Simulation summary

Formula, Case, Theory, Remark, Equilibrium trap charge state with E_F at E_v of a-La₂O₃ [e], Stable charge state at the CBM of amorphous La₂O₃ [e]
oxygen vacancy (V_O) close to the interface between amorphous La₂O₃ and amorphous SiO₂, "0.3 Å deep in a-SiO₂, measured from interface 1", r2SCAN, one site in one model; shallow levels aren't counted, 2, 0.00